First-principles data

r2SCAN+rVV10 gives a T-phase (P42/nmc) ZrO2 (101) film with 8 layers of metal ions and vacuum on both sides (4 O removed from each face of the 45 Å² slab cell with 2 F added for each one, indexed using cell edges of 3.6, 3.6 and 5.2 Å) (remark: not checked against measurements; it may have no barrier to the lower form; only metastable) a surface stress σs parallel to the 7.19 Å side of the cell (+ tensile, − compressive) of -1.82 N/m, a surface stress perpendicular to the 7.19 Å cell edge (tensile positive) of -0.47 N/m and a surface shear stress magnitude along the 7.19 Å cell vector of 0.10 N/m.